| crystal | symmetry | theory | volume [Å³ per atom] |
|---|---|---|---|
| lanthanum aluminum hydride LaAlH6 | #166 | DFT-r2SCAN | 9.7 |
| rock salt BiY | - | DFT-r2SCAN | 31.6 |
| Zr4GeTe5 | C2/m | r²SCAN+rVV10 | 27.5 |
| calcium copper tin sulfide Ca7Cu16SnS16 | #164 | r²SCANh | 17.3 |
| intermetallic La9Co2In3 | #164 | DFT-r2SCAN | 31.2 |
| vanadium nickel silicide VNi27Si26 | #221 | DFT-r2SCAN | 11.0 |
| 1T-SiTe2 | - | optB86b-vdW | 27.6 |
| monoclinic Cu2GeS3 | - | DFT-r2SCAN | 18.3 |
| gallium tin oxide Ga2Sn2O7 | #14 | r²SCAN+rVV10 | 13.4 |
| Ho5TeS4 | #166 | DFT-r2SCAN | 22.0 |
| copper titanium sulfide Cu2TiS4 | #74 | DFT-r2SCAN | 17.8 |
| palladium thallium telluride Pd2TlTe | #187 | r²SCAN+rVV10 | 21.1 |
| Sn7CoZn8Ag16Te8S24 | #8 | r²SCAN+rVV10 | 24.1 |
| intermetallic Hf5Zr5Ga6 | #38 | DFT-r2SCAN | 20.0 |
| holmium tin selenide Ho3SnSe2 | #164 | r²SCAN+rVV10 | 25.1 |
| Fe-langasite NbFe3Ba3Si2O14 | - | DFT-HSE06 | 14.5 |